First-principles data

With r2SCAN+rVV10, we obtain for IrSnS4 [#12] a maximum ρλ over the transport axes of 60.0 ×10⁻¹⁶ Ω m² and a spin polarization of the current of -16 %.